DFT results

Q: What does GGA-PBEsol give for a neutral oxygen interstitial (Oᵢ) in CoIO₆Rb (P312) (27-atom cell)?
A: The density of states within about 0.4 eV of the Fermi level is 0.365 states/eV per atom, the spin polarisation near the Fermi level is -58.96 %, the net spin moment of the cell is 3 μB and the largest spin moment on one atom is 0.644 μB.

Task: estimate the HSE06 result for a ruthenium substitutional on cobalt (Ru_Co) (next to 2 Co and 10 Cu) in Co₂Cu₅Pt (Cmmm) (1 in 8) (remark: doubtful: the cell isn't fully relaxed).
Answer: density of states within about 0.4 eV of the Fermi level 0.277 states/eV per atom, spin polarisation near the Fermi level -23.11 %, net spin moment of the cell 17.44 μB and largest spin moment on one atom 2.446 μB

Task: estimate the MS1 result for a neutral magnesium interstitial (Mgᵢ) in Au₂InMg₄ (R-3m) (28-atom cell).
Answer: density of states within about 0.4 eV of the Fermi level 0.301 states/eV per atom

Q: What does GGA-PBEsol give for a sodium substitutional on hafnium (Na_Hf) in rock-salt hafnium monocarbide (Fm-3m) (1 in 16)?
A: The density of states within about 0.4 eV of the Fermi level is 0.256 states/eV per atom.

Q: What does r²SCAN give for a lithium substitutional on zinc (Li_Zn) (next to 4 Ag, 2 Al and 6 Zn) in Ag₂AlZn₅ (I4/mmm) (1 in 20)?
A: The density of states within about 0.4 eV of the Fermi level is 0.263 states/eV per atom.

Q: What does GGA-PBEsol give for the neutral iron vacancy (V_Fe) (site 1 of 6) in Fe₁₄GaGe (Cmmm) (32-atom cell)?
A: The density of states within about 0.4 eV of the Fermi level is 0.970 states/eV per atom, the spin polarisation near the Fermi level is -4.89 %, the net spin moment of the cell is 57.5 μB and the largest spin moment on one atom is 2.462 μB.

Q: What does HSE06 give for CoNi4Cu3 (P2/m)?
A: The density of states within about 0.4 eV of the Fermi level is 0.261 states/eV per atom, the spin polarisation near the Fermi level is -21.82 % and the largest spin moment on one atom is 2.116 μB.

Q: What does r²SCAN give for Pt₄Si₃Sr₂ (C2) (remark: doubtful: the cell's symmetry or starting geometry may have kept it from a lower structure)?
A: The density of states within about 0.4 eV of the Fermi level is 0.515 states/eV per atom.

Task: estimate the GGA-PBEsol result for Ni₅Ti (Cmmm).
Answer: density of states within about 0.4 eV of the Fermi level 1.107 states/eV per atom, shear modulus (Hill average) 93.23 GPa, Young's modulus (Hill average) 245.1 GPa, Poisson's ratio (Hill average) 0.314, longitudinal speed of sound in a polycrystal 6.323 km/s and transverse speed of sound in a polycrystal 3.290 km/s

Task: estimate the HSE06 result for a gallium substitutional on aluminum (Ga_Al) (7-fold site) in Al₃Pd₄Y (R-3m) (1 in 12).
Answer: density of states within about 0.4 eV of the Fermi level 0.337 states/eV per atom

Q: What does r²SCAN give for Ag substituting for Pt in Fe6CoPt (Pmmm) (1 in 4)?
A: The density of states within about 0.4 eV of the Fermi level is 0.497 states/eV per atom, the spin polarisation near the Fermi level is -46.86 %, the net spin moment of the cell is 76.02 μB and the largest spin moment on one atom is 3.034 μB.

Q: What does MS0 give for TiRuSi (Pnma)?
A: The density of states within about 0.4 eV of the Fermi level is 0.384 states/eV per atom.

Task: estimate the GGA-PBEsol result for Zr substituting for Fe (4-fold site) in magnetite (Fe3O4) (Fd-3m) (1 in 12).
Answer: density of states within about 0.4 eV of the Fermi level 0.804 states/eV per atom, spin polarisation near the Fermi level -39.59 %, net spin moment of the cell 49.16 μB and largest spin moment on one atom 3.735 μB

Q: What does GGA-PBEsol give for an indium substitutional on silver (In_Ag) (11-fold site) in Ag₆Al₄Y (P-6m2) (1 in 18) (remark: doubtful)?
A: The density of states within about 0.4 eV of the Fermi level is 0.272 states/eV per atom.

Q: What does r²SCAN give for Co₃Fe₄Ni (R-3m)?
A: The density of states within about 0.4 eV of the Fermi level is 0.719 states/eV per atom, the spin polarisation near the Fermi level is -63.91 % and the largest spin moment on one atom is 3.112 μB.

Task: estimate the r²SCAN result for an indium substitutional on silicon (In_Si) in Ga₃Sc₄Si (Pmm2) (1 in 4).
Answer: density of states within about 0.4 eV of the Fermi level 0.681 states/eV per atom